compound, space group, functional, ρλ along the worst axis [×10⁻¹⁶ Ω m²]
AgAuBi6, R-3, r2SCAN+rVV10, 15.0
FeIn₄Mg, No. 51, r²SCAN, 48.5